DFT results

Mn at the (10-13)[1-210] symmetric tilt grain boundary in hcp Ru, Ru-site substitution, solute areal density 4.5 nm⁻² / r²SCAN / shortest Mn-Ru distance: 2.49 Å / shortest Mn-Mn distance: 2.70 Å / Bader charge of the Mn solute: 0.66 e / expansion normal to the boundary, relative to the clean one: -0.03 Å / magnetic moment of the Mn solute: 3.32 μB